Crystal, Space group, Case, Functional, Remark, ⁷³Ge Fermi contact hyperfine interaction [MHz], ⁷³Ge axial hyperfine parameter b (defined by A∥ = a + 2b) [MHz]
zinc blende SiGe, -, "Co dopant on a Si site, an ordered alloy, charge -2, spin 3/2, about Td symmetry, nucleus: Ge with 4 Si at 2.39 to 2.41 Å, 6.05 Å from the atom with the most spin, mean of 12 alike", DD-PBE0 on HSE06 geometries, the isotropic part lacks core polarization, -2.71, -0.27
diamond-cubic Ge, Fd-3m, "Ag on Ge's site, at the measured lattice, charge -2, spin 1/2, about Cs symmetry, nucleus: Ge with 3 Ge at 2.43 to 2.45 Å and 1 Ag at 2.48 Å, with the most spin", PBEsol on HSE06 geometries, probably depends on the cell's size; sensitive to the k-mesh; the isotropic part lacks core polarization, -60.9, -8.24
aluminum nitride, -, "complex of a Ge dopant on an Al site and a Sc dopant on an Al site, charge 0, spin 1/2, about C1 symmetry, nucleus: Ge with 4 N at 1.89 to 1.97 Å, part of the defect and with the most spin", HSE06, this charge is never the stable one; the isotropic part lacks core polarization, -151, -9.93
alpha-quartz germanium dioxide, P3121, "complex of a F dopant on an O site and a F dopant on an O site, charge +1, spin 1/2, about C1 symmetry, nucleus: Ge with 3 O at 1.73 to 2.08 Å, part of the defect and with the most spin", HSE06, this charge is never the stable one; the isotropic part lacks core polarization, -994, -17.2
4H-silicon carbide, -, "complex of an Al dopant on a Si site and a Ge dopant on a Si site, 4H polytype, charge 0, spin 1/2, on the hexagonal site of Si and the hexagonal site of Si, about C1 symmetry, nucleus: Ge with 4 C at 1.95 to 1.98 Å, part of the defect, 4.84 Å from the atom with the most spin", r²SCAN on HSE06 geometries, probably depends on the cell's size; the isotropic part lacks core polarization, 7.62, -1.29
bixbyite yttrium oxide, -, "complex of an Al dopant on an Y site and a Ge dopant on an Y site, charge 0, spin 1/2, on the Y site with 6 O at a mean 2.28 Å and the Y site with 6 O at a mean 2.28 Å, about C1 symmetry, nucleus: Ge with 3 O at 1.82 to 1.89 Å, part of the defect and with the most spin", r²SCAN on HSE06 geometries, this charge is never the stable one; the isotropic part lacks core polarization, -784, -16.3
alpha-Al2O3, R-3c, "F on O's site next to Ge on Al's site, charge -1, spin 1/2, about C1 symmetry, nucleus: Ge with 2 O at 1.94 to 1.95 Å, part of the defect and with the most spin", PBEsol on HSE06 geometries, this charge is never the stable one; the isotropic part lacks core polarization, -21.8, -41.6
monoclinic ZrO2, P21/c, "Ge on Zr's site next to interstitial F, charge 0, spin 1/2, about C1 symmetry, nucleus: Ge with 4 O at 1.80 to 1.83 Å, part of the defect, 3.57 Å from the atom with the most spin", r²SCAN on HSE06 geometries, "a lower, rearranged state exists; the isotropic part lacks core polarization", 0.16, -0.04
beta-Ga2O3, C2/m, "Ge on Ga's site next to Ti on Ga's site, charge +1, spin 1/2, on the Ga site with 4 O at a mean 1.84 Å and the Ga site with 6 O at a mean 2.00 Å, about C1 symmetry, nucleus: Ge with 4 O at 1.75 to 1.77 Å, part of the defect, 3.34 Å from the atom with the most spin", r²SCAN on HSE06 geometries, "rough, as it's sensitive to the k-mesh; the isotropic part lacks core polarization", -15.4, -0.27